We ran r2SCAN+rVV10 on a freestanding (100)-oriented HfO$_2$ thin film 6 cation layers thick, cut from the ferroelectric orthorhombic Pca2_1 phase (polar axis [001], NH occupying surface O sites at a coverage of 2 per 25 Å² on each face) (remark: not checked against measurements; the bare film is only metastable) and found that its energy change from the bare film (per O replaced by NH, taking up NH3 and giving off H2O, negative if favorable) is 1.066 eV.

We ran RPBE on r2SCAN geometries on V migration by the vacancy mechanism in RuSi (Pm-3m) (on Ru's site, paired with a vacancy of Ru) (remark: the same calculation in r2SCAN missed its lab check; an upper bound) and found that its activation energy of diffusion at a fixed vacancy concentration is 3.06 eV.

We ran r2SCAN+rVV10//rev-vdW-DF2 on Al(CH$_3$)$_3$ adsorbed on the Ru(0001) surface precovered with 11.8 × 10^14 F atoms/cm² (cell cross-section 1.02 nm^2) (remark: the same calculation in rev-vdW-DF2 missed its lab check on clean surfaces; it may split as it lands) and found that its adsorption energy (negative if bound) is -2.20 eV.

When the homogeneous gas-phase protolytic reaction between Si(CH$_3$)$_3$(OCH$_3$) and CH$_3$OH producing Si(CH$_3$)$_2$(OCH$_3$)$_2$ and CH$_4$ is calculated with ωB97M-V//ωB97X-D3(BJ), the reaction enthalpy at 298 K is -120.2 kJ/mol, the Gibbs energy of reaction at 100 °C and 1 bar is -110.0 kJ/mol, the Gibbs energy of reaction at 200 °C and 1 bar is -106.6 kJ/mol, the Gibbs energy of reaction at 300 °C and 1 bar is -103.0 kJ/mol and the Gibbs energy of reaction at 400 °C and 1 bar is -99.3 kJ/mol.

We ran PBEsol on r2SCAN geometries on N on O's site (1.2 Å outside the electrode's outer plane; nearest its centre are N at 0.0 Å, Al at 1.8 Å and W at 2.0 Å) in a stack of W(110)/a-Al$_2$O$_3$/W(110) MIM structure with 6.2 added oxygen atoms per nm² (remark: atoms' shifts narrowly missed their lab check; one small model of the interface; the stack has a lower, rebuilt form) and found that its initial-state Al 2p binding-energy shift caused by the defect (one atom 2.9 Å from the defect's centre) is -0.08 eV, its initial-state O 1s binding-energy shift caused by the defect (mean over 2 atoms 3.0 Å from the defect's centre) is -0.15 eV, its initial-state W 4f binding-energy shift caused by the defect (one atom 3.3 Å from the defect's centre) is 0.02 eV, its initial-state O 1s binding-energy shift caused by the defect (one atom 3.4 Å from the defect's centre) is -0.08 eV, its initial-state W 4f binding-energy shift caused by the defect (mean over 2 atoms 3.5 Å from the defect's centre) is 0.00 eV and its initial-state W 4f binding-energy shift caused by the defect (one atom 3.7 Å from the defect's centre) is -0.02 eV.

We ran HSE06 at r2SCAN's lattice on a pair made of O-site N and a missing O atom in cubic O$_3$Sc$_2$ (charge state -1, C1 symmetry) and found that its mean distance from N to 4 Sc neighbours (for the defect's N) is 2.066 Å.

We ran DFT-PBEsol on a single Zr adatom on bare wurtzite ZnO(10-10) (remark: the same calculation in r2SCAN+rVV10 missed its lab check on barriers; the adatom is metastable, as it's lower once it enters or rearranges the surface; it may sink or react before it hops; assumes that the spin changes freely along the path) and found that its hopping diffusion barrier in the easiest direction is 1.589 eV.

When Zn(C$_2$H$_5$)$_2$(a) + WCl$_5$(a) → Zn(C$_2$H$_5$)$_2$Cl(a) + WCl$_4$(a) on a W(110) surface is calculated with RPBE//rev-vdW-DF2 (remark: only an estimate, as no saddle converged), the activation barrier from the separately adsorbed reactants is 0.59 eV.

We ran DFT-HSE06 on Fe on Ga's site next to Li on Ga's site in β-Ga2O3 (C2/m) (charge -1, spin 2, on the Ga site with 4 O at a mean 1.84 Å and the Ga site with 6 O at a mean 2.00 Å, about C1 symmetry, nucleus: O with 3 Ga at 1.86 to 2.07 Å and 1 Fe at 2.12 Å, 2.12 Å from the atom with the most spin) and found that its net p spin on the atom (in its PAW sphere) is 0.038 electrons.

When an O atom (neighbours Zn at 2.04 Å (which has 4 O), In at 2.07 Å (4 O), In at 2.19 Å (5 O); 2.4 Å from the defect) at an O vacancy holding one H (charge 0; as H on metal; the missing O was bonded to 3 In; nearest metals In at 2.0 Å, In at 2.3 Å, Zn at 2.8 Å, In at 2.8 Å and Zn at 3.2 Å) in amorphous In-Zn oxide (In:Zn = 1:1) is calculated with LAK on r2SCAN geometries (remark: not checked against measurements; a learned potential made the glass; it may ionize in a larger cell; this form is never the stable one in HSE06), the isotropic ¹⁷O hyperfine coupling is -73.0 MHz, the principal ¹⁷O hyperfine value (smallest in size) is -54.0 MHz, the principal ¹⁷O hyperfine value (middle in size) is -55.0 MHz and the principal ¹⁷O hyperfine value (largest in size) is -111 MHz.

We ran ωB97M-V/SMD//B3LYP-D4 on the aqueous cleavage of the Zr-O bond of Zr(OH)3-OZr(OH)3 (a cluster model of ZrO2) by F⁻ (2 further explicit waters, etchant at 1 mol/L, a path on which the metal first binds the new group) (remark: this method missed its lab check; the metal has fewer neighbors than in many solids, so may react far more easily than its film; the metal may hold too few waters; ωB97M-V's barriers on metals are below measured ones; forms with a further bridge, which can be much lower, were left out) and found that its gas-phase electronic part of the Gibbs energy barrier at 25 °C is 52.2 kJ/mol, its continuum solvation part of the Gibbs energy barrier at 25 °C is -5.3 kJ/mol, its zero-point part of the Gibbs energy barrier at 25 °C is 2.4 kJ/mol, its thermal enthalpy part of the Gibbs energy barrier at 25 °C is -4.5 kJ/mol and its entropic (-TΔS) part of the Gibbs energy barrier at 25 °C is 8.9 kJ/mol.

When the aqueous Si(OH)$_3$-OSi(NH$_2$)$_3$ + HF reaction (Si–O cleavage, silicon oxynitride cluster model) (3 extra explicit H2O, [etchant] = 1 M, associative pathway) is calculated with B3LYP-D4/C-PCM (remark: this method missed its lab check), the Gibbs energy rise at 25 °C (between the two points that set ωB97M-V's barrier) is 60.8 kJ/mol.

We ran CCSD(T)//ωB97X-D3(BJ) on the gas-phase oxidative addition of GeH$_4$ to Ru(CO)$_3$ to form RuH(GeH$_3$)(CO)$_3$ (remark: the same calculation in ωB97M-V missed its lab check on transition metals' reaction enthalpies) and found that its reaction enthalpy at 298 K is -165.1 kJ/mol.

When C-site Au in orthorhombic CN$_4$Si$_2$ (Aea2, #41) is calculated with DD-RSH-CAM, the distance from the Au atom to its nearest neighbour, N (charge 0) is 1.84 Å, the displacement of the Au atom from the lattice site (charge 0) is 0.49 Å, the distance from the Au atom to its nearest neighbour, N (charge -1) is 1.85 Å, the displacement of the Au atom from the lattice site (charge -1) is 0.60 Å, the distance from the Au atom to its nearest neighbour, N (charge -2) is 1.91 Å and the displacement of the Au atom from the lattice site (charge -2) is 0.58 Å.

We ran ωB97M-V/SMD//B3LYP-D4 on the intermediate in the aqueous cleavage of the Ge-H bond of GeH2(SiH3)-H (a cluster model of SiGe) by OH⁻ with N(CH3)4⁺ (3 further explicit waters, etchant at 1 mol/L, its parts already together, direct path with no adduct; at this point: with the bond broken and a new group on the center) and found that its intrinsic atomic orbital charge on the central Ge is 0.64 e, its intrinsic atomic orbital charge on the leaving H is -0.60 e and its Ge-O Wiberg bond order (new bond) is 0.75.

We ran LAK on r2SCAN geometries on an O atom (bonded to 3 In and 1 Ga; 3.92 Å from the defect) at an O vacancy holding one H (charge -1; as H on metal; the missing O was bonded to 1 In, 1 Ga and 1 Zn; nearest metals In at 1.6 Å, Zn at 1.9 Å, Ga at 2.1 Å, Ga at 3.1 Å and Ga at 3.3 Å) in amorphous In-Ga-Zn-O (In:Ga:Zn = 1:2:1) (remark: such values missed their lab check; a learned potential made the glass; it may ionize in a larger cell; metals trap two of the electrons, and in HSE06 such forms are almost never as stable as charge +1; includes a lasting rearrangement of the glass; the sign means little, as η is near 1) and found that its quadrupole coupling C_Q of ¹⁷O is -2.69 MHz.

When a tetragonal P42/nmc HfO$_2$ (100) film sandwiched between Ru(0001) electrodes under short-circuit conditions (8 cation planes thick, clamped to the polar phase's lattice, pseudocubic indices, fourfold axis in the plane along the polar phase's long axis, hcp Ru strained to fit the film, abrupt single-domain model) is calculated with PBEsol on r2SCAN+rVV10 geometries (remark: the same calculation in HSE06 missed its lab check; the electrode is strained by up to 6.4%; the film's middle turned polar), the electron barrier (mean of both interfaces) is 1.98 eV and the hole barrier (mean of both interfaces) is 2.35 eV.

When a pair made of Al-site Ca and Al-site Zn in wurtzite AlN (charge 0, spin 1, about C1 symmetry, nucleus: Al with 4 N at 1.86 to 1.88 Å, 5.32 Å from the atom with the most spin) is calculated with DFT-HSE06, the quadrupole coupling eQVzz/h of ²⁷Al is -3.69 MHz, the field-gradient asymmetry η is 0.82, the net spin on the atom (in its Voronoi cell) is -0.001 electrons, the net s spin on the atom (in its PAW sphere) is -0.003 electrons, the net p spin on the atom (in its PAW sphere) is -0.006 electrons and the net d spin on the atom (in its PAW sphere) is 0.004 electrons.

We ran RPBE on r2SCAN geometries on vacancy-mediated Ni diffusion in cubic AlSc (Pm$\bar{3}$m, #221) (replacing scandium, with a scandium-site vacancy as its partner) (remark: not checked against measurements; the whole cell distorts, so it may depend on the cell's size; may not be converged with the cell's size) and found that its solute-vacancy binding energy (positive if they attract) is 0.10 eV.

When the ligand transfer F* + SOCl2 → Cl* + SOFCl, which hands Cl to a top Si atom (originally bonded to 3 O and 1 F) on amorphous SiO$_2$ surface with an F coverage of 4.1 nm⁻² (1.45 nm^2 surface supercell) is calculated with ωB97M-V//r2SCAN+rVV10 with a CCSD(T) cluster correction (remark: not checked against measurements; one patch of a glass that a learned potential made; the surface is metastable, as it has a lower form), the adsorption energy before reaction (negative if bound) is -0.49 eV, the reaction energy (from the separated reactants to the separated products) is 0.54 eV, the reaction energy (from the separated reactants to the adsorbed products, before desorption) is 0.11 eV and the desorption energy of the gaseous product is 0.43 eV.

We ran r2SCAN+rVV10 on rescaled r2SCAN geometries on F hopping between interstitial positions in hexagonal AlCTi$_2$ (P6$_3$/mmc, #194) (remark: not checked against measurements) and found that its migration barrier for diffusion in three dimensions (without zero-point energy) is 5.26 eV and its migration barrier for diffusion in three dimensions (with zero-point energy from r2SCAN) is 5.27 eV.

We ran DFT-r2SCAN on vacancy-mediated Sc diffusion in orthorhombic Si$_2$Ti (Cmcm, #63) (replacing titanium, paired with a titanium vacancy, with a < c < b) and found that its Bader charge of Sc (at the transition state) is 1.35 e, its magnetic moment of Sc (at the transition state) is 0 μB, its relaxation volume (at the transition state) is 11.1 Å³, its shortest Sc-Si distance (at the transition state) is 2.60 Å and its shortest Sc-Ti distance (at the transition state) is 3.07 Å.

We ran harmonic transition-state theory on RPBE//rev-vdW-DF2 on HCOOH(ads) → CHOH(ads) + O(ads) on MeCp-covered Rh(111) (1.9 MeCp/nm²) (cell cross-section 1.57 nm^2) (remark: the reactant is unbound in this method, so this means little) and found that its log10 of the forward rate constant in s⁻¹ (200 °C) is 0.6, its log10 of the forward rate constant in s⁻¹ (300 °C) is 2.7 and its log10 of the forward rate constant in s⁻¹ (400 °C) is 4.1.

We ran HISS on Si-site Ag in 3C-CSi (net magnetization 2 μB (q = -1), 1 μB (q = -2)) (remark: the spin is unsure; such values missed their lab check) and found that its relaxation energy (charge -1, from the geometry of charge -2) is 0.29 eV, its Huang Rhys factor (charge -1, from the geometry of charge -2) is 4.6, its effective phonon energy (charge -1, along the -1/-2 configuration coordinate) is 53 meV, its relaxation energy (charge -2, from the geometry of charge -1) is 0.31 eV, its Huang Rhys factor (charge -2, from the geometry of charge -1) is 4.6 and its effective phonon energy (charge -2, along the -1/-2 configuration coordinate) is 58 meV.

We ran DFT-HSE06 on a vacancy of Mo beside O on Te's site in free-standing monolayer 2H-MoTe2 (remark: the defect holds the carrier little better than the perfect sheet does; a charge is only barely stable; such values missed their lab check) and found that its transition level above valence band (-1/-2) is 1.50 eV, its transition level below conduction band (-1/-2) is 0.07 eV and its transition level relative to the vacuum level (-1/-2) is -3.72 eV.

When the aqueous reaction H2O2 + Si(OH)3(OGa(OH)2(H2O)) → Ga(OH)2(OOH)(H2O) + Si(OH)4 (undissociated molecules at 1 mol/L in pure water, no explicit solvent) is calculated with PBE0-D3(BJ)/SMD//B3LYP-D4 (remark: checked against only a few measurements), the Gibbs energy of reaction at 25 °C is 24.6 kJ/mol.

When a Zn atom (bonded to 4 O at 1.93 to 2.07 Å) in amorphous In-Ga-Zn-O (In:Ga:Zn = 2:1:3) (non-defective cell, melt-quench realization 3) is calculated with HSE06 on r2SCAN geometries (remark: such values missed their lab check; a learned potential made the glass), the quadrupole coupling C_Q of ⁶⁷Zn is 13.7 MHz.

We ran LAK on r2SCAN geometries on a Ga atom (neighbours O at 1.82, 1.83 and 1.85 Å; nearest metal Zn at 2.68 Å; 2.71 Å from the defect) at an O vacancy holding one H (charge 0; as H on metal; the missing O was bonded to 1 Ga and 2 Zn; nearest metals Zn at 1.8 Å, Zn at 2.1 Å, Zn at 2.7 Å, Ga at 2.7 Å and Zn at 2.8 Å) in amorphous Ga-Zn oxide (Ga:Zn = 1:5) (remark: not checked against measurements; a learned potential made the glass; the isotropic part lacks core polarization; this form is never the stable one in HSE06) and found that its isotropic ⁶⁹Ga hyperfine coupling is 812 MHz, its principal ⁶⁹Ga hyperfine value (smallest in size) is 757 MHz, its principal ⁶⁹Ga hyperfine value (middle in size) is 766 MHz and its principal ⁶⁹Ga hyperfine value (largest in size) is 914 MHz.

When the Σ = 5 (210) symmetric tilt boundary about [001] in fcc copper decorated with substitutional tungsten (0.14 nm² of boundary per W atom, tensile test along the boundary normal at T = 0 K, in-plane lattice constants held fixed, 30-site bicrystal, shortest in-plane dimension 3.6 Å, boundary separation 12 Å) is calculated with DFT-r2SCAN, the mean lateral stress (at the highest normal stress, tension positive) is 17.1 GPa and the shear stress on the boundary plane (at the highest normal stress) is 0.0 GPa.

When an O atom (bonded to 1 In and 2 Ga; 2.79 Å from the defect) at interstitial H (charge -1; as H on metal; nearest metals Ga at 1.6 Å, Zn at 1.8 Å, Ga at 2.9 Å, Ga at 3.2 Å and In at 3.4 Å) in amorphous In-Ga-Zn-O (In:Ga:Zn = 3:2:1) is calculated with HSE06 on r2SCAN geometries (remark: such values missed their lab check; a learned potential made the glass; usually not the lowest form at this charge), the quadrupole coupling C_Q of ¹⁷O is 6.60 MHz.

When Sc–N bond cleavage in Sc(OH)$_2$(H$_2$O)-NHSc(OH)$_2$(H$_2$O) (a cluster model of ScN) by HF in aqueous solution (3 additional explicit waters, etchant concentration 1 mol/L, via initial coordination of the entering group to the metal) is calculated with ωB97M-V/SMD//B3LYP-D4 (remark: this method missed its lab check; the metal has fewer neighbors than in many solids, so may react far more easily than its film; the metal may hold too few waters; ωB97M-V's barriers on metals are below measured ones; forms with a further bridge, which can be much lower, were left out), the Gibbs energy barrier at 25 °C (largest rise from the reactants or any minimum reached first) is 57.9 kJ/mol and the log10 of the Eyring rate per bond in s⁻¹ (25 °C, 1 mol/L of etchant) is 2.7.

We ran DFT-HSE06 on C on Si's site with added H near the interface of nitrided SiO2 on the polar faces of 4H-SiC (5.8 Å into the 4H-SiC from interface 1, the Si face, (0001), of 4H-SiC against nitrided SiO2) (remark: one site in one model; shallow levels aren't counted) and found that its stable charge with the Fermi level at the VBM of 4H-SiC is 1 e and its stable charge with the Fermi level at the CBM of 4H-SiC is -1 e.